First-principles data

## VNbBa$_2$O$_6$ (I4/mmm), share: 10
HSE06 with 10% exact exchange results
band gap by HSE06 with 10% exact exchange: 0.12 eV